Au3Zn2Zr [P-3m1, #164] by r²SCAN -> mean Bader charge (Zr) 1.80 e, mean Bader charge (Au) -0.93 e, mean Bader charge (Zn) 0.49 e
titanium [P6/mmm, #191] by r²SCAN -> mean Bader basin volume (Ti) 16.6 Å³
Cu3AsO4 [P-43m] by r²SCAN -> states at the Fermi level per eV per atom of its element (Cu 3d) 0.55, states at the Fermi level per eV per atom of its element (As 4s) 0.007, states at the Fermi level per eV per atom of its element (As 4p) 0.007, states at the Fermi level per eV per atom of its element (O 2p) 0.10
In3GaBi [P21/m] by r2SCAN+rVV10 -> permittivity at 633 nm (ε1) -28, permittivity at 633 nm (ε2) 37
CrZrTe4 [P2/m] by r2SCAN+rVV10 -> states at the Fermi level 0.38 per eV per atom
GaO3V [P21/m, #11] by r2SCAN+U -> mean Bader basin volume (Ga) 8.0 Å³, mean Bader basin volume (V) 9.1 Å³, mean Bader basin volume (O) 13.2 Å³
O6Pd2Sn [C2/m, #12] by r2SCAN+rVV10 -> energy above hull 102 meV/atom, cohesive energy 4.16 eV/atom, density 6.71 g/cm³, formation energy with spin-orbit coupling -0.887 eV/atom
Ag2CaTe2 [P-3m1, #164] by r2SCAN+rVV10 -> distance to the next valence band 0.00 eV
BiSbSc2 [P63/mmc, #194] by r2SCAN+rVV10 -> states at Fermi level with spin-orbit coupling 0.21 per eV per atom
Co3Ir5 [C2/c, #15] by r²SCAN -> bulk modulus 295 GPa
As2AuNa5 [R-3m, #166] by r²SCAN -> hole mass (in the ab plane) 0.89 m_e, hole mass (along c) 0.96 m_e
VO(HPO4)·4H2O [P-1, #2] by r2SCAN+U+rVV10 -> other spins edge below the valence band top 1.70 eV, other spins edge above the conduction band bottom 0.75 eV
SrMg2RhZn [P4/mmm] by r²SCAN -> states at the Fermi level 0.46 per eV per atom
GeHf3P2 [Immm, #71] by r²SCAN -> field gradient Vzz (Ge) 0.67 ×10²¹ V/m², field gradient's asymmetry (Ge) 0.60, quadrupole coupling size (Ge) 3.19 MHz, highest NQR line (Ge) 0.515 MHz, field gradient Vzz (P) 0.37 ×10²¹ V/m², field gradient's asymmetry (P) 0.27
CoSc8Sn2 [Immm, #71] by r²SCAN -> formation energy -0.36 eV/atom
MnNi2Cu [P4/mmm] by r²SCAN -> log moment slope with log volume 0.54, hydrostatic bulk modulus 174 GPa